First-principles data

With harmonic transition-state theory on rev-vdW-DF2, we obtain for the reaction HfF4* + SiCl3* → HfF3* + SiCl3F* on Si-terminated HfSi(210) (axes b < c < a) (remark: this method missed its lab check on barriers; further bonds break past the saddle) a log10 of the site-normalized forward rate constant in s⁻¹ at unit coverages, 200 °C of -10.1, a log10 of the site-normalized forward rate constant in s⁻¹ at unit coverages, 300 °C of -5.8, a log10 of the site-normalized forward rate constant in s⁻¹ at unit coverages, 400 °C of -2.8 and a log10 of the backward rate constant in site⁻¹ s⁻¹ at 300 °C and unit coverages of 13.1.

Calculations on the Al(C₂H₅)₂F* fragmentation step giving Al(C₂H₅)F* + C₂H₅* on a RuAl(110) slab with an Al/Ru mixed termination with harmonic transition-state theory on r2SCAN+rVV10//rev-vdW-DF2 (remark: the same calculation in rev-vdW-DF2 missed its lab check on barriers; the slab's lower magnetic state isn't used) yield a log10 of the forward rate constant in s⁻¹ at 200 °C of 11.6, a log10 of the forward rate constant in s⁻¹ at 300 °C of 11.8, a log10 of the forward rate constant in s⁻¹ at 400 °C of 12.0, a log10 of the backward rate constant in site⁻¹ s⁻¹ at 300 °C and unit coverages of 7.1 and a common logarithm of the reaction probability per molecule striking the surface from the gas at 300 °C of 0.0.